Calculated properties

Calculations on Si migration by the interstitial mechanism in GeO2 (space group P3121) (α-quartz, charge 0) with r²SCAN (remark: r2SCAN's barrier changed by +0.45 eV from the smaller supercell to the larger, so it may not be converged in the cell's size; In r2SCAN a form with the displaced host atom further from the guest, or the host further rearranged, lies up to 0.1 eV below the lowest compact form; At the highest saddle the closed shell isn't the lowest electronic state) yield a ΔEm for 3D migration of 3.34 eV.